crystal  symmetry  theory  theoretical band gap [eV]
Nb2TaTiGe2  P4mm  HSE06  0.0
Cs2NaYCl6  Fm-3m  HSE12  7.0